First-principles data

At the HSE06 ΔSCF on r2SCAN geometries level, Ga on Si's site next to a vacancy of C in 4H-SiC in P63mc (4H polytype, charge -1, on the C site with 4 Si at 1.89 Å and the Si site with 4 C at 1.89 to 1.90 Å, atom: Si with 3 C at 1.88 to 1.97 Å, 1.9 Å from the defect) (remark: such values missed their lab check; the frozen core may make Si's shifts 10 to 20% too large) shows a silicon 2p core-electron binding energy minus its value at the same site in the defect-free lattice of -1.28 eV and a Si 2p core-level binding energy shift relative to the average over Si sites in the perfect crystal of -1.26 eV.
At the PBEsol ΔSCF on HSE06 geometries level, a Si atom (bonded to 1 O at 1.64 Å and 3 Si at 2.35 to 2.41 Å; bonded to the added O; 1.3 Å into the Si from the interface) at a Si dangling bond (backed by three Si) with added OH (charge 0; 0.1 Å into the Si from the interface) in a stack of (001) silicon with a nitrided SiO2 dielectric (remark: atoms' shifts narrowly missed their lab check; one small model of the interface; the frozen core made Si's shifts 12% too large in test molecules) shows a Si 2p core-level shift relative to the mean binding energy inside defect-free Si of 0.68 eV, a Si 2p core-level shift in the initial-state approximation, relative to the average for atoms inside the silicon in the absence of the defect of 0.32 eV and a core-hole relaxation contribution to the Si 2p photoelectron binding-energy shift, with zero at the mean line inside the defect-free silicon of 0.36 eV.